DFT results

At the r2SCAN level, IrPt2Cu in Cmmm shows an absorptive part ε$_2$ of the interband dielectric function averaged from 800 to 2500 nm of 58.
At the r2SCAN level, Au6 Zn1 Zr2 in C2/m shows an absorptive part ε$_2$ of the interband dielectric function averaged from 800 to 2500 nm of 31.
At the r2SCAN level, Pd2Pt4Cu in C2/m shows an absorptive part ε$_2$ of the interband dielectric function averaged from 800 to 2500 nm of 85.
According to r2SCAN, ErOsB2 in Pnma has an absorptive part ε$_2$ of the interband dielectric function averaged from 800 to 2500 nm of 24.
At the r2SCAN level, Mg2 Rh3 Sb1 in Cmmm shows an absorptive part ε$_2$ of the interband dielectric function averaged from 800 to 2500 nm of 27.
According to r2SCAN, Ag3 Au8 Cu2 in P2/m has an absorptive part ε$_2$ of the interband dielectric function averaged from 800 to 2500 nm of 36.
According to r2SCAN, Rh1 Ru1 V1 in P3m1 has an absorptive part ε$_2$ of the interband dielectric function averaged from 800 to 2500 nm of 61.
According to r2SCAN, Cr1 Mn2 Nb3 in P4/mmm has an absorptive part ε$_2$ of the interband dielectric function averaged from 800 to 2500 nm of 28.
According to r2SCAN, Pd8 Ta1 Ti2 in C2/m has an absorptive part ε$_2$ of the interband dielectric function averaged from 800 to 2500 nm of 37.
According to r2SCAN, CaLaRh2N2 in P-4m2 has an absorptive part ε$_2$ of the interband dielectric function averaged from 800 to 2500 nm of 18.
According to r2SCAN, IrGaB in Cmcm has an absorptive part ε$_2$ of the interband dielectric function averaged from 800 to 2500 nm of 17.
At the r²SCAN+rVV10 level, Ag2 Br6 Sb1 in Pnnm shows an absorptive part ε$_2$ of the interband dielectric function averaged from 800 to 2500 nm of 4.5.
According to r2SCAN, Al1 Co1 Si1 in P2$_1$/m has an absorptive part ε$_2$ of the interband dielectric function averaged from 800 to 2500 nm of 22.
At the r2SCAN level, Al1 Pd6 Zn1 in Cmmm shows an absorptive part ε$_2$ of the interband dielectric function averaged from 800 to 2500 nm of 49.
According to r2SCAN, Ir4 Sn1 Ti1 Zn2 in P4/mmm has an absorptive part ε$_2$ of the interband dielectric function averaged from 800 to 2500 nm of 23.
At the r2SCAN level, Al4 Au1 Ge2 Y1 in R$\bar{3}$m shows an absorptive part ε$_2$ of the interband dielectric function averaged from 800 to 2500 nm of 13.
According to r2SCAN, Hf1 Sn2 Zr2 in P4/mbm has an absorptive part ε$_2$ of the interband dielectric function averaged from 800 to 2500 nm of 28.
At the r2SCAN level, Pd5Cu2Ag in I4/mmm shows an absorptive part ε$_2$ of the interband dielectric function averaged from 800 to 2500 nm of 30.
According to r2SCAN, Ga1 Sn3 Y4 in Pmm2 has an absorptive part ε$_2$ of the interband dielectric function averaged from 800 to 2500 nm of 19.
According to r2SCAN, Ge2 Mn1 Ru1 Sr1 in I$\bar{4}$m2 has an absorptive part ε$_2$ of the interband dielectric function averaged from 800 to 2500 nm of 17.
At the r2SCAN level, Ca2 Ga4 Y1 in Immm shows an absorptive part ε$_2$ of the interband dielectric function averaged from 800 to 2500 nm of 20.
At the r2SCAN level, B2 Ir2 La1 N2 Y1 in P4mm shows an absorptive part ε$_2$ of the interband dielectric function averaged from 800 to 2500 nm of 18.
At the r²SCAN+rVV10 level, Ca2 Hf1 Sb4 Y1 in P2/m shows an absorptive part ε$_2$ of the interband dielectric function averaged from 800 to 2500 nm of 15.
At the r2SCAN level, Ba1 In4 Sn3 in P4/mmm shows an absorptive part ε$_2$ of the interband dielectric function averaged from 800 to 2500 nm of 34.